Simulation summary

## In8Se in I4/mmm
r2SCAN results
Im ε_inter at ħω = 3 eV: 9.8
Im ε_inter at ħω = 5 eV: 2.7

## intermetallic Y2PdAl8 in P4/mmm, tetragonal
r2SCAN results
Im ε_inter at ħω = 3 eV: 20
Im ε_inter at ħω = 5 eV: 8.3

## intermetallic ScHfZrRh in P4mm, tetragonal
r2SCAN results
Im ε_inter at ħω = 0.5 eV: 69
Im ε_inter at ħω = 0.75 eV: 49
Im ε_inter at ħω = 1 eV: 35
Im ε_inter at ħω = 1.25 eV: 32
Im ε_inter at ħω = 1.5 eV: 27
Im ε_inter at ħω = 2 eV: 20

## antiperovskite Mn3AgN in Pm-3m, cubic
r2SCAN results
Im ε_inter at ħω = 3 eV: 12
Im ε_inter at ħω = 5 eV: 7.5

## intermetallic La3Rh4Zn7 in C2/m, monoclinic
r2SCAN results
Im ε_inter at ħω = 0.5 eV: 90
Im ε_inter at ħω = 0.75 eV: 56
Im ε_inter at ħω = 1 eV: 43
Im ε_inter at ħω = 1.25 eV: 32
Im ε_inter at ħω = 1.5 eV: 26
Im ε_inter at ħω = 2 eV: 20

## intermetallic Y2Fe2Al in P4/mbm, tetragonal
r2SCAN results
Im ε_inter at ħω = 3 eV: 12
Im ε_inter at ħω = 5 eV: 5.0

## intermetallic Ca2Ni2In in C2/c, monoclinic
r2SCAN results
Im ε_inter at ħω = 3 eV: 8.9
Im ε_inter at ħω = 5 eV: 3.1

## AgPd4Te8 (silver palladium telluride) in F-43m, cubic
r²SCAN+rVV10 results
Im ε_inter at ħω = 3 eV: 9.2
Im ε_inter at ħω = 5 eV: 3.8